crystal & space group & case & functional & remark & result \\
\hline
orthorhombic stannous sulfide & Pnma, orthorhombic & - & HSE06 & - & lowest zone-center optical phonon frequency (negative if imaginary) 38.27 cm^-1 \\
Ba2ZnWO6 & Fm-3m & +1.2% biaxial strain in the (110) plane & HSE06+BSE & - & ground-state direct-exciton binding energy 0.915 eV; energy of the lowest optically active exciton 4.155 eV; refractive index at λ = 589 nm from the Bethe–Salpeter equation 2.275 \\
Ge$_2$ScSbSe$_5$ & R3m, rhombohedral & - & r2SCAN+rVV10 & doubtful: the gap is so narrow that the bands may be crossed or inverted & calculated min. direct gap 0.320 eV \\
Ge$_6$S$_3$Se$_2$Te & C2/m, monoclinic & - & PET-MAD-S 1.6 (machine-learned potential) & - & ΔE$_f$ -0.14 eV atom⁻¹ \\
Be2Zn5S5Te2 & R3m & - & PBEsol & - & ΔE$_f$ -0.65 eV atom⁻¹ \\
ordered Hg$_{0.2}$Zn$_{0.8}$S$_{0.2}$Se$_{0.8}$ & R3m, rhombohedral & -0.5% equibiaxial strain in (10$\bar{1}$0) & CAM-B3LYP & - & calculated energy gap 3.65 eV \\
Ba$_2$N$_2$I & C2/c, monoclinic & - & r2SCAN+SOC & - & calculated energy gap 0.00 eV \\
Y2Ag2Ga & Cmmm & - & r2SCAN & - & density of states N(E) averaged over approximately E$_F$ ± 0.2 eV 0.617 states/eV per atom \\
NaBrF2 & P63/mmc & - & PBEsol & - & lowest zone-center optical phonon frequency (negative if imaginary) -32.55 cm^-1; average electronic part of the relative permittivity 2.439; long-wavelength index of refraction (isotropic average) 1.562 \\
MgCu$_2$O$_4$ & I4$_1$/a, tetragonal & - & PBEsol & without LO-TO splitting & ω$_{max}$(Γ) 694 cm^-1 \\
Y$_2$Ga$_2$AlN$_5$ & R3m, rhombohedral & - & PET-OMat-S (machine-learned potential) & - & arithmetic mean of the Voigt and Reuss shear moduli 44.31 GPa; Young's modulus (Voigt–Reuss–Hill average) 119.2 GPa; C$_{11}$ 211.7 GPa; C$_{12}$ 76.04 GPa; C$_{13}$ 73.76 GPa; C$_{33}$ 288.9 GPa \\
CaCdZn$_2$S$_4$ & Amm2, orthorhombic & - & r2SCAN & - & static dielectric constant 8.6 \\
Be4ZnS5 & R3m & - & r2SCAN & - & CBM effective mass 0.38 m₀ \\
Ni$_6$AlSi & P4/mmm, tetragonal & - & r2SCAN & - & density of states N(E) averaged over approximately E$_F$ ± 0.2 eV 0.584 states/eV per atom; spin polarisation of the electronic states near the Fermi level -65.80 %; maximum spin magnetic moment on a single atom 0.251 μB \\
AgBSnO$_4$ & I$\bar{4}$, tetragonal & - & MS-PBEl & - & V/N 13.8 Å³ per atom \\
Li$_2$YScI$_8$ & C2/m, monoclinic & - & rVV10 & - & ΔE$_f$ -1.64 eV atom⁻¹ \\
ZnSnAsSb & R3m, rhombohedral & - & PET-OMat-S (machine-learned potential) & - & lowest zone-center optical phonon frequency (negative if imaginary) 30.14 cm^-1; mean κ$_{lat}$ (T = 300 K) 6.152 W m⁻¹ K⁻¹; phonon thermal conductivity perpendicular to the c-axis at 300 K 7.672 W m⁻¹ K⁻¹; κ$_L$ along the c axis at 300 K 3.114 W m⁻¹ K⁻¹; Tr(κ$_L$)/3 at 300 K with zero isotopic mass variance 6.272 W m⁻¹ K⁻¹ \\
HfZrCS & P-6m2 & - & MS-B86bl & - & density of states N(E) averaged over approximately E$_F$ ± 0.2 eV 0.188 states/eV per atom \\
Sr$_2$Au$_2$ZnSi$_5$ & Amm2, orthorhombic & uniaxial strain ε = -1% along [100] & LDA & - & V/N 18.9 Å³ per atom \\
FeB$_2$ (iron diboride) & Pnma, orthorhombic & pressure: 20 GPa & r2SCAN & - & longest B bond length in the first coordination shell 2.165 angstrom; ΔV/V$_0$ -5.329 % \\
Y$_{10}$ZnIn & I4/mmm, tetragonal & - & PBEsol & - & ΔE$_f$ -0.13 eV atom⁻¹ \\
VIr$_2$Zn & P4/mmm, tetragonal & pressure: 8 GPa & r2SCAN & - & lowest zone-center optical phonon frequency (negative if imaginary) 93.93 cm^-1 \\
K$_2$MgSiS$_4$ & I$\bar{4}$2m, tetragonal & - & r2SCAN & - & orientationally averaged effective hole mass (harmonic average) 1.408 m₀; maximum zone-centre phonon frequency ω$_{max}$ of the modelled cell 512.6 cm^-1 \\
GdAgTe2 & P-421m & - & PBEsol & - & ΔE$_f$ -0.92 eV atom⁻¹ \\